am-InGaZnO4, Zn atom (bonded to 5 O; 3.04 Å from the defect) at interstitial H (charge -1; as H on metal; nearest metals Ga at 1.6 Å, Zn at 1.7 Å, In at 2.9 Å, Zn at 3.0 Å and Zn at 3.5 Å) by DFT (r2SCAN) (remark: such values missed their lab check; a learned potential made the glass; usually not the lowest form at this charge; includes a lasting rearrangement of the glass) => quadrupole coupling C_Q of ⁶⁷Zn 20.0 MHz, field-gradient asymmetry η 0.29